amorphous In-Ga-Zn-O (In:Ga:Zn = 1:1:4), without defects by HSE06 ΔSCF on r²SCAN geometries (remark: such values missed their lab check; a learned potential made the glass) => change in the mean binding-energy difference O 1s less In 3d (relative to crystalline In2O3, highest of 6 quenched samples) 0.15 eV, scatter (1σ) of the change in the mean binding-energy difference O 1s less In 3d (over 6 quenched samples) 0.05 eV, change in the mean binding-energy difference O 1s less Zn 2p (relative to crystalline ZnO, mean over 6 quenched samples) -0.26 eV, change in the mean binding-energy difference O 1s less Zn 2p (relative to crystalline ZnO, lowest of 6 quenched samples) -0.37 eV, change in the mean binding-energy difference O 1s less Zn 2p (relative to crystalline ZnO, highest of 6 quenched samples) -0.12 eV, scatter (1σ) of the change in the mean binding-energy difference O 1s less Zn 2p (over 6 quenched samples) 0.1 eV
Mg at the (20-21)[1-210] symmetric tilt grain boundary in hcp Ru, 1.39 solute atoms per nm² by RPBE (remark: the same calculation in r2SCAN missed its lab check) => segregation energy from its most stable site in bulk Ru (negative if bound) (most stable site) -0.94 eV
a-In-Ga-O (cation ratio In:Ga = 2:1), Ga atom (bonded to 5 O; 3.82 Å from the defect) at an O vacancy (charge 0; the missing O was bonded to 2 In and 1 Ga; nearest metals Ga at 1.6 Å, In at 2.0 Å, In at 2.6 Å, In at 3.1 Å and In at 3.4 Å) by LAK on r²SCAN geometries (remark: such values missed their lab check; a learned potential made the glass) => quadrupole coupling C_Q of ⁷¹Ga -9.9 MHz
Ta2C in #164, Cl_i, another low-energy configuration, substitutional Cl on the C sublattice with the ejected C left off-lattice, Cl with 6 Ta and 1 C neighbors and 0.22 Å from the closest C site of the perfect crystal by RPBE on rescaled r²SCAN geometries (remark: not checked against measurements; the lowest interstitial has a host atom off its site, which may take a high barrier to reach) => relative energy (above r2SCAN's most stable site, which has Cl next to 6 Ta, host C displaced off the lattice sites; without zero-point energy) 0.18 eV
SiO2/Si0.75Ge0.25(110) interface with the Si0.75Ge0.25 strained to Si, Si dangling bond (backed by three Si, a centre of the Pb family) near the interface, 0.7 Å into the Si0.75Ge0.25 from interface 2, total charge 0, reaction: Si• + H2O → Si-OH + H by LC-ωPBE (remark: one path at one site in one model; the bonds that change differ from those named; the released atom ends up bonded, not free; not checked against measurements) => energy of the transition state relative to the neutral dangling bond alone and H2O in the gas 1.41 eV
the reaction Al(CH3)2Cl* → Al(CH3)2* + Cl* on Al-terminated θ-CuAl2(001) precovered with 1.1 iPr-amd per nm², 1.83 nm² cell, iPr-amd: N,N'-diisopropylacetamidinate by optB88-vdW//rev-vdW-DF2 (remark: the same calculation in rev-vdW-DF2 missed its lab check on clean surfaces' barriers; the clean surface's cell may differ in width) => energy of the transition state less that on the clean surface, both relative to the gas -0.30 eV
Rh(acac)(cod) adsorbed on Rh(111) precovered with 4.5 C2H5 per nm², 1.57 nm² cell, acac: acetylacetonate, cod: 1,5-cyclooctadiene by rev-vdW-DF2 (remark: this method missed its lab check on clean surfaces; it binds differently on the clean surface) => change in adsorption energy from the clean surface (positive if weaker) 1.91 eV
body-centered tetragonal NbO2 in #88, Mn_i by hybrid DFT (HSE06) (remark: this charge state isn't settled) => distance from the Mn atom to its nearest neighbour, O (charge +7) 1.99 Å, distance from the Mn atom to its nearest neighbour, O (charge +1) 1.94 Å
a-In-Ga-O (cation ratio In:Ga = 1:5), Ga atom (with a share of the trapped electrons; neighbours O at 1.85, 1.86 and 1.92 Å; nearest metal Ga at 2.44 Å; 4.18 Å from the defect) at interstitial H (charge -1; as a hydroxyl; nearest metals Ga at 2.6 Å, Ga at 2.6 Å, Ga at 2.7 Å, Ga at 2.8 Å and Ga at 3.0 Å) by HSE06 ΔSCF on r²SCAN geometries (remark: not checked against measurements; a learned potential made the glass; metals trap two of the electrons, and in HSE06 such forms are almost never as stable as charge +1; includes a lasting rearrangement of the glass; without the cell's charged background, about 0.2 eV higher per unit of positive charge) => core-level Ga 2p binding-energy shift (relative to its element's mean in the defect-free film) -0.53 eV
the aqueous cleavage of the Si-N bond of SiF3-NHSiH3 (a cluster model of silicon nitride) by water (helped by H2SO4), 3 further explicit waters, etchant at 1 mol/L, its parts already together, associative path by ωB97M-V/SMD//B3LYP-D4 (remark: this method missed its lab check) => Gibbs energy of the first intermediate relative to the separated reactants (adduct, 25 °C) 39.0 kJ/mol, Gibbs energy of the second transition state relative to the separated reactants (H transfer, 25 °C) 39.3 kJ/mol, Gibbs energy of the second intermediate relative to the separated reactants (adduct, 25 °C) -5.9 kJ/mol, Gibbs energy of the third transition state relative to the separated reactants (Si-O forms and H transfer, 25 °C) 15.8 kJ/mol, Gibbs energy of the third intermediate relative to the separated reactants (adduct, 25 °C) -22.7 kJ/mol
reaction Co(acac)3* → Co(CH3C(O)CHC(CH2)O)(acac)2* + H* on Co/Si-terminated CoSi(100) precovered with 20.5 Co per nm², 1.56 nm² cell, acac: acetylacetonate by harmonic transition-state theory on rev-vdW-DF2 (remark: this method missed its lab check on clean surfaces' barriers; may be too fast, as any rise to the separated fragments isn't counted) => log10 of the forward rate constant in s⁻¹ (200 °C) 12.8, log10 of the forward rate constant in s⁻¹ (300 °C) 12.8, log10 of the forward rate constant in s⁻¹ (400 °C) 12.9, log10 of the reaction probability per collision from the gas (300 °C) 0.0
polar orthorhombic (Pca21) ZrO2 with Gd on 12.5% of the cation sites and compensating vacancies on 3.12% of the O sites, clamped to the polar phase's (111) plane at +2% biaxial strain, in its own lowest orientation, one quasi-random Zr28Gd4O62 cell by HSE06 on r²SCAN+rVV10 geometries (remark: not checked against measurements; the best-oriented polar phase is strongly distorted; 4f levels left out) => theoretical band gap (counting any defect levels) 5.06 eV
β-Ga2O3 in C2/m, Fe on Ga's site next to interstitial Li, charge +1, spin 5/2, on the Ga site with 6 O at a mean 2.00 Å, about C1 symmetry, nucleus: O with 2 Ga at 1.83 to 1.96 Å and 1 Fe at 1.94 Å, 1.94 Å from the atom with the most spin by r²SCAN on HSE06 geometries (remark: in a test radical the isotropic part was over 25% off the all-electron value) => isotropic ¹⁷O hyperfine coupling a -16.1 MHz, axial ¹⁷O hyperfine coupling b (A∥ = a + 2b) -2.56 MHz
amorphous SiO2 of ordinary density, built by bond switching, one Cl2 molecule, at one cell's bottleneck, in a ring of 8 Si and 8 O atoms, centred 2.34 Å from the nearest atom of the undisturbed glass, closest contact Cl to O 2.75 Å by transition-state theory on r²SCAN+rVV10 (remark: not checked against measurements; the glass is a bond-switching model; may hold only below about 10^4 Pa; uncertain by an order of magnitude or more; a real film may be far more permeable) => log10 of the permeability in mol/(m s Pa) (that cell's, dilute gas, 25 °C) -27.1
amorphous In-Ga-Zn-O (In:Ga:Zn = 1:2:1), O atom (neighbours Ga at 1.83 Å (which has 4 O), Ga at 1.87 Å (4 O), Zn at 1.93 Å (4 O)), non-defective cell, melt-quench realization 7, spectrum broadened by 1 eV, photon energies calibrated using the experimental ZnO peak by r²SCAN with a full core hole (remark: such values missed their lab check; a learned potential made the glass) => onset of the O K-edge absorption (where the cross-section reaches 0.25 Mb) 533.09 eV, centroid of the O K-edge absorption (over 528 to 548 eV) 538.65 eV, peak energy of the O K-edge absorption (1st of 2 peaks) 535.5 eV, peak energy of the O K-edge absorption (2nd of 2 peaks) 543.8 eV
zinc-blende GaP in #216, H_i-Zn_Ga associate, charge -1, spin 1/2, about Cs symmetry, nucleus: Ga with 4 P at 2.37 to 2.58 Å, with the most spin by hybrid DFT (HSE06) (remark: this charge is never the stable one; the isotropic part lacks core polarization) => principal ⁶⁹Ga hyperfine value (smallest in size) 1658 MHz, principal ⁶⁹Ga hyperfine value (middle in size) 1660 MHz, principal ⁶⁹Ga hyperfine value (largest in size) 1839 MHz
wurtzite ZnO, S_O-Ag_Zn associate, most favourable atomic arrangement for each defect charge by DFT (r2SCAN) (remark: its two charges lie on unlike sites or axes; not checked against measurements) => transition level above valence band (0/-1) 0.80 eV, pressure coefficient of the transition level's height above the valence band (0/-1) -8 meV/GPa, pressure coefficient of the transition level's depth below the conduction band (0/-1) 19 meV/GPa
sphalerite-structure GaN:(Sr,Sn) with 16.7 at.% Sr and 16.7 at.% Sn relative to all cations, zero stress, one Ga32Sr8Sn8N48 special quasirandom structure (SQS) by DFT-PBEsol (remark: not checked against measurements) => energy relative to the wurtzite phase 28.1 meV per formula unit
amorphous In-Ga-Zn oxide (In:Ga:Zn = 5:1:6), In atom (bonded to 5 O; 3.97 Å from the defect) at interstitial H (charge -1; as a hydroxyl; nearest metals Zn at 2.4 Å, Zn at 2.4 Å, In at 2.6 Å, In at 2.7 Å and Ga at 3.1 Å) by DFT (r2SCAN) (remark: not checked against measurements; a learned potential made the glass; it may ionize in a larger cell; metals trap two of the electrons, and in HSE06 such forms are almost never as stable as charge +1; without the cell's charged background, about 0.2 eV higher per unit of positive charge; with the core hole its sign may differ) => initial-state In 1s binding-energy shift (relative to its element's mean in the defect-free film) 0.38 eV, initial-state In 1s binding-energy shift (relative to the same atom without the defect) -0.13 eV
polar Pca2_1 Hf0.5Zr0.5O2(001) slab between the Ta faces of two TaN(111) electrodes shorted together, 8 cation planes across the film, ordered alloy, misfit taken up by straining the rock-salt TaN, abrupt single-domain approximation, P measured from cubic fluorite, 1/2 O inserted per terminal cation at the top interface, downward polarization by spin-polarized r²SCAN+rVV10 on geometries relaxed without spin (remark: not checked against measurements; an electrode reconstructed; an electrode reconstructed in the reference capacitor; includes any change in the interface's reconstruction) => energy change from the stoichiometric interface (relative to O2 at 0 K, uncorrected) -5.46 eV per O added
slab model of the monoclinic ZrO2 (-111) surface (P21/c, free-standing, 6 cation layers), bare, 1 Sn replacing Zr per 44 Å² cell, dopants in the second cation layer of the film by r²SCAN on r²SCAN+rVV10 geometries (remark: the same calculation in r2SCAN+rVV10 missed its lab check) => segregation energy from the film's middle (negative if favorable) -0.056 eV per Sn
polar o-ZrO2 with 6.25% of the cations replaced by In and 1.56% of the O sites left vacant as compensation, coherent with the (111) plane of the polar phase at +2% biaxial strain, in its own most stable orientation, one SQS supercell (Zr30In2O63) by r²SCAN+rVV10 => effective coordination number of In 5.9, mean bond length of In 2.185 Å, effective coordination number of Zr 6.5, mean bond length of Zr 2.151 Å, effective coordination number of O 3.3, mean bond length of O 2.153 Å
reaction IrCl* → Ir* + Cl* on Al/Ir-terminated IrAl(110) precovered with 3.9 I per nm², simulation cell of 1.02 nm² in the surface plane by optB88-vdW//rev-vdW-DF2 (remark: this method puts whole depositions too far uphill) => reaction energy (each species adsorbed separately) 0.24 eV
step SiH3N(CH3)2* → SiH2N(CH3)2* + H* on F-precovered CsCl-type RuSi(110) (Ru/Si termination, 12.3 F nm⁻²), simulation cell of 0.97 nm² in the surface plane by harmonic transition-state theory on optB88-vdW//rev-vdW-DF2 (remark: the same calculation in rev-vdW-DF2 missed its lab check on clean surfaces' barriers; the surface itself rearranges; the layer rearranges into a lower form than its reference; an adsorbed state may be short-lived; it may split as it lands; the layer has a lower arrangement that the search missed; counts from the reactant's rearranged layer; may include a further rebuilding of the surface; may be too fast, as any rise to the separated fragments isn't counted) => log10 of the forward rate constant in s⁻¹ (200 °C) 8.3, log10 of the forward rate constant in s⁻¹ (300 °C) 9.2, log10 of the forward rate constant in s⁻¹ (400 °C) 9.8